compound & space group & system & theory & remark & surface energy [J/m²] \\
\hline
tetragonal ZrTa2N(100) surface & P4/nmm & 6.6 Å slab & GGA-PBEsol & - & 2.8 \\
orthorhombic MgZnO2(100) surface & Pna21 & 5.7 Å slab & r²SCAN & - & 1.2 \\
tetragonal FrInO2(110) surface & I-42d & 11.2 Å slab & r²SCAN & - & 0.8 \\
orthorhombic bismuth ferrite(001) surface & - & 5.4 Å slab & r²SCAN & not the ground state & 0.4 \\